Simulation summary

crystal	system	functional	remark	C_Q (e²qQ/h) of ¹¹⁵In [MHz]
amorphous indium-gallium oxide (3:1 In:Ga)	In atom (bonded to 6 O; to 5 O without the defect; 2.69 Å from the defect) at interstitial H (charge -1; as a hydroxyl; nearest metals In at 2.7 Å, In at 2.7 Å, In at 2.7 Å, In at 2.8 Å and In at 2.9 Å)	HSE06 on r2SCAN geometries	such values missed their lab check, which had only other elements; a learned potential made the glass; it may ionize in a larger cell; metals trap two of the electrons, and in HSE06 such forms are almost never as stable as charge +1	111
amorphous In₂O₃ (a-In₂O₃)	In atom (bonded to 6 O; 3.89 Å from the defect) at interstitial H (charge -1; as a hydroxyl; nearest metals In at 2.7 Å, In at 2.8 Å, In at 2.9 Å, In at 3.0 Å and In at 3.1 Å)	HSE06 on r2SCAN geometries	such values missed their lab check, which had only other elements; a learned potential made the glass; it may ionize in a larger cell; metals trap two of the electrons, and in HSE06 such forms are almost never as stable as charge +1	-91